Calculations on the aqueous cleavage of the Si-N bond of Si(OH)3-NHSiH3 (a cluster model of silicon nitride) by water (helped by NH4⁺) (associative attack at 1 molar etchant, with 3 more water molecules included explicitly) with r²SCAN-D4/SMD//B3LYP-D4 (remark: this method missed its lab check) yield a relative free energy of the product complex (PC) at 25 °C, with the sum of the isolated reactants set to zero of -17.6 kJ/mol. Calculations on the aqueous cleavage of the Sn-O bond of Sn(OH)3-OZn(OH)(H2O)2 (a cluster model of an oxide of In, Ga, Zn or Sn, such as IGZO or ITO) by HF (3 additional explicit water molecules, 1 M etchant, pathway in which the metal first binds the incoming group) with r²SCAN-D4/SMD//B3LYP-D4 (remark: this method missed its lab check; includes the metal's uptake of water; the metal may hold too few waters; forms with a further bridge, which can be much lower, were left out) yield a relative free energy of the product complex (PC) at 25 °C, with the sum of the isolated reactants set to zero of -96.8 kJ/mol. Calculations on aqueous Si-Sn scission with HF as the etching species (SiH2(OH)-SnH3 cluster for SiGeSn) (associative attack at 1 molar etchant, with 3 more water molecules included explicitly) with DLPNO-CCSD(T)/CBS//B3LYP-D4 plus ωB97M-V/SMD solvation (remark: this method missed its lab check) yield a relative free energy of the product complex (PC) at 25 °C, with the sum of the isolated reactants set to zero of -77.2 kJ/mol. With r²SCAN-D4/SMD//B3LYP-D4, we obtain for the Al–O bond-breaking step in the wet etching of Al2O3 (modeled by the Al(OH)2(H2O)-OAl(OH)2(H2O) cluster) by aqueous HO2⁻ with retention of the etchant's O–O bond (3 additional explicit water molecules, 1 M etchant, pathway in which the metal first binds the incoming group) (remark: this method missed its lab check; includes the metal's uptake of water; the metal may hold too few waters; forms with a further bridge, which can be much lower, were left out) a relative free energy of the product complex (PC) at 25 °C, with the sum of the isolated reactants set to zero of -40.4 kJ/mol.